Relaxed structures from a DFT study of an O vacancy holding one H in amorphous In-Al-Zn oxide (In:Al:Zn = 3:1:2)

They can include metastable forms and reference structures, such as a clean host or a free molecule. Learned potentials proposed many of the starting structures, and made any amorphous part.

A periodic cell (Al11HIn33O87Zn22, charge +1), relaxed in r2SCAN:
154
Lattice="12.6124 0 0 0 12.6124 0 0 0 12.6124" pbc="T T T"
O 9.75 0.377 0.004
O 6.752 1.457 0.06
In 1.041 2.898 0.131
O 7.504 6.117 0.066
O 0.751 0.814 0.294
Al 8.632 4.747 0.272
O 10.231 5.462 0.298
In 8.809 8.108 0.276
Al 6.186 12.407 0.39
O 9.636 10.064 0.647
Zn 3.173 11.082 0.71
Zn 1.404 8.081 0.812
O 4.549 9.582 0.762
O 12.051 7.754 0.939
O 1.325 10.028 1.198
In 2.929 5.006 1.297
O 4.63 12.378 1.267
O 2.848 2.82 1.357
In 11.69 9.916 1.357
O 0.715 4.458 1.544
O 7.203 11.592 1.6
Zn 7.06 2.346 1.832
O 7.929 4.151 1.774
O 4.89 5.665 1.85
In 11.701 5.794 1.762
Zn 4.306 7.873 1.819
In 9.272 12.009 1.796
O 2.537 7.169 2.041
In 6.929 6.206 2.109
Zn 0.505 0.379 2.152
O 8.782 7.29 2.169
O 11.446 11.893 2.187
In 3.77 1.316 2.42
In 5.683 10.369 2.453
O 5.999 8.201 2.734
O 8.636 1.535 2.808
O 2.25 12.293 2.835
O 5.542 2.574 3.011
O 10.755 4.48 3.098
Zn 2.026 10.311 3.075
Zn 9.138 3.514 3.207
O 10.638 9.279 3.192
Zn 1.121 3.517 3.334
O 2.74 4.668 3.52
O 0.049 6.557 3.637
Al 9.328 8.17 3.552
O 3.815 9.823 3.569
O 0.641 1.668 3.655
In 4.814 4.523 3.72
O 6.566 5.757 4.087
In 2.183 6.623 4.097
O 0.455 10.113 4.104
Zn 11.477 11.377 4.075
O 9.37 11.811 4.115
Al 8.887 0.89 4.447
O 5.981 11.158 4.405
O 3.806 1.282 4.511
In 12.039 8.416 4.567
O 8.057 8.828 4.579
O 10.177 7.156 4.823
In 2.062 0.244 4.947
In 11.333 5.281 4.881
In 5.943 7.725 4.853
O 8.319 3.866 5.008
Zn 7.831 10.821 4.972
In 5.699 1.765 5.147
Al 4.455 10.491 5.076
O 10.13 1.945 5.194
O 0.359 3.959 5.222
O 3.972 6.813 5.172
O 7.519 0.867 5.531
In 12.203 1.959 5.506
O 5.549 3.931 5.585
O 12.416 12.38 5.599
Al 7.102 4.953 5.666
O 1.067 7.515 5.845
O 3.231 11.337 6.02
Al 9.363 3.2 6.242
O 5.144 9.251 6.151
H 0.747 6.709 6.296
O 7.236 6.717 6.313
In 9.084 8.157 6.425
O 1.575 1.688 6.529
O 11.268 9.202 6.477
O 10.469 4.515 6.587
Zn 11.517 11.09 6.792
In 1.94 3.882 6.88
O 8.194 10.089 6.908
O 5.502 1.786 7.273
In 3.34 6.707 7.337
O 7.297 4.531 7.518
Zn 5.239 3.921 7.573
O 11.722 1.693 7.709
O 8.956 2.242 7.684
In 0.409 8.674 7.687
O 10.036 12.071 7.661
Zn 7.232 1.192 7.792
In 6.217 9.841 7.809
In 0.774 0.31 7.979
O 2.499 8.597 7.995
In 2.975 10.606 8.039
O 0.622 10.772 7.986
Zn 10.713 5.692 8.139
O 5.089 5.907 8.099
Al 6.81 6.349 8.069
O 9.521 7.187 8.141
O 12.438 6.747 8.157
Al 10.168 1.091 8.261
Al 8.73 11.099 8.286
Zn 3.984 1.453 8.366
O 3.52 3.36 8.367
O 7.164 11.927 8.505
O 0.67 4.097 8.611
O 6.836 8.094 8.613
O 2.739 12.607 8.661
O 4.802 10.446 9.214
Al 0.684 5.72 9.3
O 2.415 6.082 9.327
In 8.299 3.911 9.36
O 10.392 4.25 9.438
In 12.103 2.747 9.599
O 9.176 10.139 9.644
O 7.57 5.919 9.719
O 7.303 2.053 9.803
In 8.596 8.048 9.796
Zn 5.68 12.184 9.841
O 0.408 0.752 10.011
O 10.232 1.153 10.009
O 4.565 1.083 10.315
In 3.277 4.284 10.283
In 2.469 0.638 10.809
O 12.453 5.761 10.82
O 5.279 4.267 10.926
Zn 5.768 2.429 11.04
O 2.169 2.683 11.007
Zn 2.716 7.205 10.961
In 6.051 6.202 11.145
O 4.582 7.641 11.136
Zn 10.932 4.615 11.328
O 10.158 8.102 11.262
Zn 10.145 10.232 11.278
In 8.619 1.551 11.397
O 1.214 8.351 11.423
In 5.432 9.507 11.37
Zn 11.976 7.461 11.534
O 7.287 8.473 11.486
O 2.669 11.323 11.477
O 8.655 3.634 11.561
Zn 1.083 10.291 11.578
O 6.164 11.442 11.555
In 11.663 0.453 11.698
O 11.807 2.841 11.681
O 11.883 10.895 11.81
O 2.71 5.479 11.954

A periodic cell (Al11HIn33O87Zn22, charge +1), relaxed in HSE06:
154
Lattice="12.6124 0 0 0 12.6124 0 0 0 12.6124" pbc="T T T"
O 6.817 1.458 0.01
In 1.033 2.919 0.117
O 7.453 6.111 0.074
O 0.683 0.872 0.301
Al 8.604 4.77 0.289
O 10.19 5.516 0.303
In 8.895 8.054 0.275
Al 6.251 12.421 0.355
O 9.675 10.041 0.63
O 4.549 9.709 0.85
O 12.02 7.697 0.935
Zn 1.367 8.015 0.866
Zn 3.197 11.293 0.854
In 2.959 5.013 1.32
O 1.213 9.948 1.263
O 4.757 12.484 1.291
In 11.665 9.874 1.372
O 2.765 2.82 1.487
O 0.721 4.46 1.536
O 7.286 11.581 1.533
Zn 7.087 2.337 1.808
O 7.917 4.147 1.773
O 4.943 5.407 1.843
In 11.7 5.76 1.751
In 9.334 12.033 1.756
Zn 0.523 0.35 2.122
In 6.835 6.242 2.097
O 2.542 7.133 2.103
Zn 4.095 8.216 2.132
O 8.692 7.317 2.173
O 11.463 11.867 2.188
In 3.827 1.344 2.424
In 5.81 10.397 2.433
O 2.33 12.238 2.67
O 8.681 1.524 2.766
O 5.939 8.202 2.77
O 5.598 2.505 3.036
O 10.733 4.486 3.076
Zn 1.934 10.308 3.106
Zn 9.116 3.525 3.201
O 10.636 9.219 3.173
Zn 1.212 3.438 3.29
O 3.749 9.756 3.537
O 2.777 4.641 3.561
O 0.035 6.542 3.639
Al 9.303 8.152 3.556
O 0.721 1.575 3.678
In 4.854 4.435 3.703
O 6.543 5.76 4.093
Zn 11.469 11.382 4.083
O 9.395 11.807 4.084
In 2.147 6.534 4.157
O 0.413 10.106 4.188
Al 8.909 0.883 4.405
O 5.948 11.14 4.352
O 3.831 1.242 4.499
In 12.005 8.389 4.574
O 8.065 8.855 4.589
In 11.338 5.253 4.849
O 10.157 7.141 4.826
In 2.07 0.27 4.926
In 5.913 7.694 4.878
O 8.314 3.863 5.014
Al 4.428 10.454 5.013
Zn 7.826 10.87 4.988
In 5.726 1.723 5.158
O 10.141 1.949 5.162
O 0.346 3.913 5.16
O 3.917 6.878 5.2
O 7.52 0.775 5.442
In 12.213 1.946 5.491
O 5.564 3.899 5.578
O 12.415 12.391 5.61
Al 7.097 4.953 5.667
O 0.998 7.478 5.851
O 3.194 11.317 5.927
O 5.154 9.268 6.108
Al 9.381 3.195 6.222
H 0.694 6.696 6.345
O 7.222 6.724 6.309
In 9.068 8.171 6.416
O 1.579 1.699 6.524
O 11.253 9.195 6.483
O 10.483 4.516 6.563
Zn 11.523 11.087 6.803
In 1.925 3.912 6.882
O 8.167 10.106 6.913
O 5.518 1.763 7.26
In 3.303 6.693 7.332
O 7.284 4.552 7.524
O 8.951 2.227 7.642
Zn 5.217 3.942 7.557
O 11.714 1.695 7.686
In 0.397 8.678 7.666
O 10.037 12.059 7.674
In 6.202 9.83 7.784
Zn 7.219 1.221 7.9
O 2.473 8.599 7.936
In 2.948 10.609 7.945
In 0.772 0.332 7.97
O 0.627 10.784 7.961
Zn 10.705 5.721 8.111
O 5.072 5.931 8.065
Al 6.793 6.368 8.065
O 9.478 7.193 8.127
Al 10.163 1.088 8.229
O 12.434 6.763 8.187
Zn 3.981 1.456 8.341
Al 8.721 11.1 8.294
O 3.519 3.359 8.371
O 7.187 11.948 8.545
O 0.676 4.093 8.639
O 6.829 8.109 8.613
O 2.728 12.6 8.634
O 4.75 10.489 9.066
Al 0.684 5.723 9.314
In 8.296 3.966 9.354
O 10.37 4.286 9.417
O 2.414 6.086 9.356
In 12.039 2.771 9.567
O 9.188 10.129 9.633
O 7.536 5.94 9.724
O 7.347 2.115 9.804
In 8.583 8.066 9.794
Zn 5.631 12.109 9.825
O 0.433 0.814 9.989
O 10.252 1.194 9.976
O 4.585 1.061 10.274
In 3.261 4.277 10.282
In 2.49 0.64 10.769
O 12.451 5.762 10.826
O 5.267 4.25 10.887
Zn 5.775 2.411 11.005
Zn 2.748 7.198 10.993
O 2.279 2.661 11.105
In 6.027 6.157 11.152
O 4.628 7.657 11.168
O 10.178 8.089 11.229
Zn 10.908 4.644 11.333
Zn 10.181 10.211 11.26
In 8.675 1.61 11.387
Zn 12.009 7.472 11.525
O 1.257 8.345 11.482
O 7.362 8.5 11.534
In 5.506 9.459 11.55
O 11.821 2.891 11.641
O 8.685 3.678 11.562
O 2.646 11.419 11.632
O 6.131 11.41 11.555
In 11.689 0.446 11.653
Zn 1.127 10.286 11.705
O 11.907 10.915 11.764
O 2.746 5.466 11.976
O 9.783 0.389 12.572

A periodic cell (Al11HIn33O87Zn22, charge +1), relaxed in r2SCAN:
154
Lattice="12.6124 0 0 0 12.6124 0 0 0 12.6124" pbc="T T T"
O 7.484 6.081 0.029
O 6.708 1.467 0.059
In 1.054 2.916 0.171
Al 8.644 4.739 0.262
O 10.234 5.497 0.326
In 8.836 8.105 0.283
O 0.755 0.838 0.359
Al 6.118 12.425 0.379
Zn 3.24 11.008 0.537
O 4.627 9.548 0.72
O 9.634 10.065 0.657
Zn 1.424 8.141 0.854
O 12.071 7.804 1.002
O 1.504 10.1 1.047
O 4.528 12.399 1.2
In 2.836 5.127 1.319
O 0.72 4.541 1.514
In 11.711 9.963 1.46
O 2.732 2.893 1.593
O 7.132 11.61 1.587
Zn 7.051 2.353 1.834
O 7.938 4.146 1.769
O 4.84 5.631 1.809
In 11.691 5.817 1.819
Zn 4.281 7.881 1.795
In 9.192 12.015 1.778
In 6.876 6.18 2.059
O 2.522 7.223 2.128
O 11.322 12.001 2.138
Zn 0.403 0.434 2.22
O 8.703 7.282 2.167
In 3.691 1.272 2.45
In 5.676 10.347 2.458
O 8.609 1.53 2.802
O 5.938 8.184 2.759
O 2.152 12.351 2.926
O 5.495 2.506 2.989
Zn 2.027 10.354 2.975
Zn 9.201 3.503 3.173
O 10.853 4.413 3.151
O 10.444 9.328 3.232
Zn 1.234 3.528 3.318
O 0.219 10.078 3.445
O 3.785 9.888 3.537
O 0.519 1.783 3.643
O 2.714 4.809 3.629
Al 9.227 8.139 3.579
In 4.764 4.441 3.655
O 0.027 6.503 3.686
O 6.456 5.737 4.03
Zn 11.264 11.353 4.007
O 9.238 11.824 4.131
In 2.173 6.774 4.277
In 12.005 8.444 4.448
O 5.927 11.282 4.361
Al 8.814 0.917 4.465
O 3.696 1.357 4.568
O 7.964 8.806 4.613
O 10.121 7.121 4.796
O 8.326 3.903 4.892
In 11.392 5.287 4.936
In 5.892 7.672 4.863
In 2.011 0.164 4.993
Al 4.438 10.541 5.048
Zn 7.737 10.794 5.005
In 5.631 1.729 5.136
O 10.025 1.968 5.253
O 0.483 3.934 5.397
O 12.315 12.292 5.413
In 12.079 1.883 5.457
O 5.554 3.9 5.545
O 3.922 6.764 5.502
O 1.171 8.097 5.519
O 7.458 0.929 5.57
Al 7.094 4.942 5.567
O 5.202 9.29 6.013
O 3.221 11.32 6.054
Al 9.208 3.309 6.3
O 7.202 6.662 6.258
In 9.094 8.18 6.418
O 11.183 9.208 6.373
O 1.442 1.485 6.543
O 10.523 4.45 6.577
Zn 11.468 11.082 6.741
O 8.09 10.08 6.949
In 1.692 3.516 7.019
O 5.48 1.852 7.3
O 7.64 4.47 7.355
In 0.41 8.585 7.416
Zn 5.201 3.864 7.504
In 3.731 7.075 7.639
O 10.011 12.041 7.646
O 11.71 1.659 7.714
O 8.957 2.231 7.717
Zn 7.23 1.205 7.764
In 6.127 9.599 7.829
O 0.536 10.78 7.88
Al 7.012 6.21 8.026
O 12.497 6.647 7.983
In 0.671 0.227 8.098
Zn 10.767 5.659 8.093
O 9.569 7.136 8.089
In 2.933 10.616 8.11
Al 10.143 1.055 8.245
O 3.373 3.359 8.212
O 5.291 5.67 8.164
O 2.319 8.667 8.198
Al 8.691 11.088 8.302
Zn 3.978 1.417 8.358
H 4.741 8.277 8.401
O 7.044 7.961 8.573
O 7.255 12.051 8.589
O 2.688 0.018 8.669
O 0.688 4.049 8.752
Al 0.714 5.76 9.237
O 2.479 6.07 9.215
O 4.849 10.541 9.171
In 8.382 3.838 9.369
O 10.444 4.274 9.462
In 11.978 2.721 9.649
O 9.216 10.129 9.645
O 7.677 5.804 9.707
O 7.279 2.081 9.823
In 8.731 8.023 9.785
Zn 5.737 12.218 9.818
O 10.246 1.189 9.999
O 0.402 0.796 10.097
O 4.57 1.105 10.272
In 3.25 4.293 10.251
In 2.493 0.644 10.819
O 12.474 5.851 10.751
O 5.232 4.267 10.896
Zn 2.74 7.221 10.941
Zn 5.75 2.448 11.048
In 6.097 6.174 11.037
O 2.301 2.676 11.13
O 4.628 7.628 11.059
O 10.21 8.103 11.292
In 5.506 9.486 11.342
Zn 10.144 10.261 11.311
O 2.684 11.288 11.314
In 8.585 1.525 11.386
Zn 11.003 4.697 11.357
O 7.345 8.444 11.441
O 1.259 8.339 11.458
O 8.718 3.598 11.583
Zn 12.036 7.512 11.574
Zn 1.078 10.287 11.556
O 6.133 11.451 11.553
O 11.826 2.895 11.737
In 11.666 0.452 11.785
O 2.689 5.504 11.926
O 11.893 10.904 11.854
O 9.703 0.328 12.568

A periodic cell (Al11HIn33O87Zn22, charge +1), relaxed in HSE06:
154
Lattice="12.6124 0 0 0 12.6124 0 0 0 12.6124" pbc="T T T"
O 6.738 1.418 0.012
O 7.352 5.988 0.026
In 1.048 2.927 0.152
Al 8.594 4.753 0.281
O 10.141 5.652 0.334
In 9.141 7.967 0.326
Al 6.127 12.387 0.335
O 0.69 0.885 0.368
Zn 3.282 11.058 0.532
O 9.735 10.021 0.649
O 4.665 9.611 0.835
Zn 1.422 8.114 0.883
O 12.068 7.786 0.985
O 1.537 10.071 1.071
O 4.573 12.436 1.2
In 2.884 5.118 1.324
O 0.749 4.552 1.484
In 11.74 9.958 1.477
O 7.185 11.561 1.508
O 2.699 2.868 1.63
In 9.235 12.016 1.74
Zn 7.063 2.323 1.813
O 7.935 4.111 1.769
O 4.877 5.347 1.824
In 11.713 5.792 1.791
In 6.768 6.204 2.033
Zn 4.064 8.211 2.136
O 11.338 11.989 2.132
Zn 0.397 0.464 2.212
O 2.504 7.169 2.179
O 8.602 7.291 2.181
In 3.732 1.277 2.451
In 5.816 10.338 2.491
O 8.633 1.494 2.769
O 5.884 8.159 2.804
O 2.169 12.38 2.903
O 5.537 2.426 3.009
Zn 1.981 10.416 2.993
O 10.843 4.398 3.096
Zn 9.182 3.494 3.165
O 10.443 9.248 3.194
Zn 1.288 3.483 3.282
O 3.749 9.807 3.481
O 0.189 10.064 3.468
Al 9.187 8.12 3.587
O 0.531 1.768 3.68
In 4.784 4.348 3.665
O 2.732 4.763 3.672
O 12.599 6.474 3.66
O 6.436 5.733 4.031
Zn 11.266 11.369 4.003
O 9.251 11.813 4.106
In 2.112 6.664 4.332
Al 8.818 0.905 4.438
In 11.965 8.41 4.433
O 5.889 11.233 4.354
O 3.708 1.395 4.571
O 7.979 8.851 4.639
O 10.089 7.106 4.803
In 1.985 0.257 4.947
O 8.321 3.914 4.887
In 11.348 5.261 4.884
In 5.834 7.61 4.883
Al 4.388 10.484 4.991
Zn 7.735 10.861 5.061
In 5.651 1.705 5.166
O 10.005 1.985 5.233
O 0.454 3.947 5.408
O 12.278 12.319 5.41
O 7.446 0.828 5.509
In 12.048 1.9 5.462
O 1.076 7.986 5.528
O 5.578 3.883 5.553
Al 7.095 4.959 5.57
O 3.855 6.74 5.557
O 3.119 11.306 5.877
O 5.124 9.23 5.967
Al 9.195 3.332 6.3
O 7.164 6.688 6.262
In 9.095 8.233 6.407
O 11.161 9.206 6.369
O 1.398 1.506 6.532
O 10.52 4.466 6.555
Zn 11.453 11.087 6.732
In 1.654 3.52 7.018
O 8.034 10.129 6.995
O 5.501 1.869 7.31
O 7.679 4.506 7.344
In 0.394 8.59 7.406
Zn 5.172 3.905 7.498
O 11.683 1.686 7.713
O 8.944 2.243 7.7
In 3.734 7.108 7.664
O 10.024 12.042 7.665
In 6.075 9.524 7.774
O 0.527 10.808 7.839
Zn 7.207 1.263 7.918
In 2.876 10.681 7.918
Al 7.057 6.246 8.034
O 9.427 7.096 8.048
In 0.618 0.253 8.089
Zn 10.745 5.703 8.056
O 12.44 6.729 8.123
O 2.318 8.717 8.095
Al 10.12 1.065 8.241
O 3.349 3.373 8.18
O 5.317 5.709 8.171
Zn 3.976 1.41 8.327
Al 8.697 11.108 8.349
H 4.679 8.32 8.532
O 2.625 0.061 8.617
O 4.83 10.867 8.607
O 7.013 7.983 8.654
O 0.691 4.076 8.76
O 7.424 12.186 8.809
O 2.474 6.101 9.239
Al 0.706 5.777 9.287
In 8.422 3.885 9.356
O 10.455 4.327 9.446
In 11.953 2.759 9.647
O 9.274 10.095 9.624
O 7.674 5.805 9.725
In 8.749 8.034 9.801
Zn 5.705 12.117 9.79
O 7.311 2.196 9.854
O 10.249 1.239 9.987
O 0.385 0.839 10.084
O 4.571 1.057 10.234
In 3.19 4.279 10.228
In 2.489 0.652 10.75
O 5.17 4.188 10.811
O 12.517 5.792 10.826
Zn 5.728 2.39 11.024
In 6.05 6.029 11.003
Zn 2.846 7.224 10.977
O 2.315 2.663 11.144
O 4.758 7.626 11.119
O 10.33 8.089 11.21
Zn 10.199 10.222 11.298
In 8.618 1.566 11.376
Zn 10.949 4.717 11.383
O 2.668 11.35 11.352
Zn 12.141 7.513 11.531
O 1.348 8.332 11.484
O 6.037 11.345 11.541
O 8.83 3.628 11.607
O 7.608 8.454 11.589
Zn 1.116 10.279 11.578
O 11.829 2.949 11.724
In 5.771 9.316 11.686
In 11.674 0.444 11.757
O 11.936 10.922 11.819
O 2.773 5.504 11.934
O 9.716 0.325 12.53
